Computed values

Y2Te3 (space group Fddd) / r²SCAN+D4 / calculated Kane energy of the transition across the least direct gap: 0.00 eV
rhombohedral ScCu$_3$Se$_3$ (space group R-3), gap: HSE06, wavelength: 589, thickness: 500 / r²SCAN / calculated Kane energy of the transition across the least direct gap: 0.10 eV
MnSn2O6 (space group P42/mnm) / r²SCAN / calculated Kane energy of the transition across the least direct gap: 0.00 eV
orthorhombic lutetium molybdate (space group Pbcn) / r²SCAN / calculated Kane energy of the transition across the least direct gap: 0.19 eV
cubic ordered Cd$_{0.25}$Zn$_{0.75}$Se (space group P-43m) / r²SCAN / calculated Kane energy of the transition across the least direct gap: 11.64 eV
hexagonal AlDyCO (space group P6$_3$mc), gap: own, wavelength: 589, thickness: 500 / r²SCAN (remark: 4f levels left out) / calculated Kane energy of the transition across the least direct gap: 0.31 eV
orthorhombic Lu$_2$Ba$_2$O$_5$ (space group Ima2) / r²SCAN / calculated Kane energy of the transition across the least direct gap: 0.14 eV
tetragonal SnTl$_2$TeSe$_4$ (space group I4/mcm) / r²SCAN+rVV10 / calculated Kane energy of the transition across the least direct gap: 0.37 eV
monoclinic lead zinc niobate (space group Cm), gap: HSE06, wavelength: 589, thickness: 500 / r²SCAN / calculated Kane energy of the transition across the least direct gap: 0.02 eV
cubic ordered Mg$_{0.75}$Hg$_{0.25}$Se (space group P-43m) / r²SCAN+rVV10 / calculated Kane energy of the transition across the least direct gap: 9.13 eV
ScSbTe3 (space group Pnma) / r²SCAN / calculated Kane energy of the transition across the least direct gap: 0.32 eV
cupromolybdite (Mo$_2$Cu$_3$O$_9$) / r²SCAN+U / calculated Kane energy of the transition across the least direct gap: 0.03 eV / calculated height of the onset of absorption above the band gap: 0.10 eV / birefringence at 589 nm: 0.121 / refractive index at 589 nm: 2.39
tetragonal Ga$_2$MgSiN$_4$ (space group I-42m) / r²SCAN / calculated Kane energy of the transition across the least direct gap: 3.89 eV
α-SrSiO3 (space group C2/c), gap: HSE06, wavelength: 589, thickness: 500 / r²SCAN / calculated Kane energy of the transition across the least direct gap: 0.00 eV
tetragonal tribarium silicate (space group I4/mcm) / r²SCAN / calculated Kane energy of the transition across the least direct gap: 0.00 eV
tetragonal ordered CdTe$_{0.875}$S$_{0.125}$ (space group P-42m) / r²SCAN / calculated Kane energy of the transition across the least direct gap: 10.65 eV
In2GeTe (space group I-42d), gap: HSE06, wavelength: 589, thickness: 500 / r²SCAN / calculated Kane energy of the transition across the least direct gap: 9.59 eV
tetragonal SnMgCu$_2$Te$_4$ (space group I-42m) / r²SCAN+rVV10 / calculated Kane energy of the transition across the least direct gap: 4.73 eV
orthorhombic copper antimony disulfide (space group Pnma) / r²SCAN / calculated Kane energy of the transition across the least direct gap: 0.11 eV
tetragonal ordered AlAs$_{0.5}$P$_{0.5}$ (space group P-4m2) / r²SCAN / calculated Kane energy of the transition across the least direct gap: 0.02 eV
orthorhombic SnAlCuS$_4$ (space group Imma), gap: HSE06, wavelength: 589, thickness: 500 / r²SCAN / calculated Kane energy of the transition across the least direct gap: 0.85 eV
double perovskite strontium copper tellurate / r²SCAN+U / calculated Kane energy of the transition across the least direct gap: 0.00 eV / calculated height of the onset of absorption above the band gap: 0.20 eV / birefringence at 589 nm: 0.183 / refractive index at 589 nm: 2.27
orthorhombic HfRb$_2$O$_3$ (space group Cmcm), gap: HSE06, wavelength: 589, thickness: 500 / r²SCAN / calculated Kane energy of the transition across the least direct gap: 0.01 eV
zincospiroffite (Zn$_2$Te$_3$O$_8$), gap: HSE06, wavelength: 589, thickness: 500 / r²SCAN / calculated Kane energy of the transition across the least direct gap: 0.75 eV